Computed values

Q: What does PBEsol give for neutral Va_Mg in MgPbC2N4 (C2/m) (32-atom cell, from the pure elements) (remark: doubtful: it includes the strain energy of another functional's geometry)?
A: The E_form is 5.46 eV.

Task: estimate the HSE06@PBE result for WSTe (R3m).
Answer: computed electronic band gap 0.88 eV

Task: estimate the r2SCAN+D3(BJ) result for neutral Va_Al (site 3 of 4) in InGaAl4N6 (Cm) (24-atom cell).
Answer: net μ_spin per cell 3 Bohr magnetons and max. atomic spin moment m_s 0.563 Bohr magnetons

Q: What does PBEsol give for bct Sn (I4/mmm)?
A: The density of states within about 0.4 eV of the Fermi energy is 0.524 states/eV per atom.

Q: What does r2SCAN+D3(BJ) give for Br_Te in In3GaTeSe3 (P3m1) (1 in 4)?
A: The substitution energy is -0.05 eV.

Task: estimate the PBE result for a neutral Ga vacancy (site 1 of 6) in Ga6N3P2As (P1) (24-atom cell, from the pure elements) (remark: doubtful: it includes the strain energy of another functional's geometry).
Answer: E_form 1.14 eV

Task: estimate the PBE result for neutral Al_As (site 2 of 4) in AlGa5As6 (Cm) (36-atom cell).
Answer: avg. 1NN radial relaxation around the defect (+ outward, − inward) 0.037 Å and largest displacement of a host atom 0.110 Å

Task: estimate the HSE03 result for HfO2 (P4_2/nmc) (under -2% of biaxial strain in the (001) plane).
Answer: computed largest eigenvalue gap in the neighborhood of the Fermi level 5.929 eV and computed gap between the highest occupied and lowest unoccupied levels 5.929 eV
When unstrained HfO2 (monoclinic, P21/c) is measured, the band gap is 6.0 eV (approximate).

Q: What does PBEsol give for a (11-20)-oriented surface of hexagonal La2O3 (7.8 Å film)?
A: The average nearest-neighbor distance is 2.291 Å, the extent of the slab's atomic coordinates along the surface normal is 5.949 Å and the shortest interatomic distance is 2.213 Å.

Task: estimate the PBEsol result for CuAl2O4 (Fd-3m).
Answer: length of lattice vector a 8.087 Å, volumetric mass density 4.559 g cm⁻³, average nearest-neighbor distance 1.919 Å and average distance d_avg from Cu to the 4 nearest atoms 1.949 Å
As measured, it has a = 8.079 Å (spinel, single crystal, synthetic, single-crystal XRD) and a density of 4532 kg/m³ (293 K).

Q: What does PBEsol give for the (010) surface of Ta2WMoN4 (Cm) (7.6 Å film)?
A: The density of states within about 0.2 eV of the Fermi energy is 0.454 states/eV per atom.

Q: What does PBE give for a (010)-oriented surface of Na2Bi2S3Te (Cm) (4.2 Å film)?
A: The average nearest-neighbor distance is 2.634 Å, the extent of the slab's atomic coordinates along the surface normal is 3.392 Å and the shortest interatomic distance is 2.537 Å.